Calculated properties

| Crystal | Symmetry | System | Functional | Remark | Result |
|---|---|---|---|---|---|
| monoclinic Co₄GaY₄ | #12 | (0 1 0)-oriented surface, 4.0 Å film | DFT-r2SCAN | doubtful | average DOS within approximately ±0.2 eV of the Fermi level 1.110 states/eV per atom |
| tetragonal ordered Sr₀.₅Ca₀.₅Ag | #123 | - | OFR2 | - | average DOS within approximately ±0.2 eV of the Fermi level 0.795 states/eV per atom; ⟨v_F⟩ 4.826 10⁵ m/s |
| La6Ag5Al | Cmmm | (100) surface, 7.9 Å film | DFT-r2SCAN | - | average DOS within approximately ±0.2 eV of the Fermi level 1.048 states/eV per atom |
| monoclinic IrS₄Sn | #10 | - | rVV10 | - | average DOS within approximately ±0.2 eV of the Fermi level 0.505 states/eV per atom; arithmetic mean of the Voigt and Reuss shear moduli 32.09 GPa; Hill Young's modulus E_H 81.38 GPa; Poisson's ratio (Voigt–Reuss–Hill average) 0.268 |
| tetragonal Ag₂RhZn₅ | #139 | - | DFT-HSE06 | - | average DOS within approximately ±0.2 eV of the Fermi level 0.238 states/eV per atom |
| hexagonal PdScY | #189 | - | DFT-PBEsol | - | average DOS within approximately ±0.2 eV of the Fermi level 1.191 states/eV per atom |
| trigonal As₂Bi₂Hf₃Zr | #156 | (11-20)-oriented surface, 7.8 Å film | WC | - | average DOS within approximately ±0.2 eV of the Fermi level 0.701 states/eV per atom |
| CaMnNiP2 | I-4m2 | - | DFT-r2SCAN | doubtful: it relaxed to a cell whose proportions differ from the given one's by over 8% | average DOS within approximately ±0.2 eV of the Fermi level 0.426 states/eV per atom; arithmetic mean of the Voigt and Reuss shear moduli 53.15 GPa; Hill Young's modulus E_H 133.4 GPa; C11 241.8 GPa; C12 72.19 GPa; C13 57.35 GPa |
| trigonal Co₂Fe₇ | #164 | (10-10)-oriented surface, 6.9 Å film | DFT (LDA) | - | average DOS within approximately ±0.2 eV of the Fermi level 0.956 states/eV per atom; spin polarisation near the Fermi level -21.71 %; highest spin magnetic moment among all atomic sites 2.688 μB |
| Y6P5As | C2/m | (010) surface, 6.0 Å film | DFT-HSE06 | - | average DOS within approximately ±0.2 eV of the Fermi level 0.232 states/eV per atom |
| Ti4SnN2O | P-6m2 | - | DFT (LDA) | - | average DOS within approximately ±0.2 eV of the Fermi level 0.530 states/eV per atom |
| hexagonal CNbSnV | #187 | (11-20)-oriented surface, 7.9 Å film | DFT-r2SCAN | - | average DOS within approximately ±0.2 eV of the Fermi level 0.716 states/eV per atom |
| InNTi₂ MAX phase | - | (11-20)-oriented surface, 4.6 Å film | r2SCAN+SOC | - | average DOS within approximately ±0.2 eV of the Fermi level 0.430 states/eV per atom |
| tetragonal Cu₄YZn₂ | #139 | - | vdW-DF-cx | - | average DOS within approximately ±0.2 eV of the Fermi level 0.470 states/eV per atom |
| orthorhombic GeNbNi | #62 | (0 1 0)-oriented surface, 3.7 Å film | SG4 | - | average DOS within approximately ±0.2 eV of the Fermi level 1.094 states/eV per atom |
| Hf4SnGe | P4/mcc | (101) surface, 4.2 Å film | DFT (LDA) | - | average DOS within approximately ±0.2 eV of the Fermi level 1.267 states/eV per atom |